Calculated properties

Within DFT-r2SCAN, La₂O₂Se in P-3m1 (remark: without LO-TO splitting) is found to have a highest Γ-point phonon frequency of 391 1/cm.
Within DFT-r2SCAN, RuZrLiAs in F-43m (on the lattice of LiZrRuSb) is found to have a nearest-neighbor distance averaged over all atoms of 2.780 Å and a ⟨d⟩ from the As site to its 8 NNs of 2.780 Å.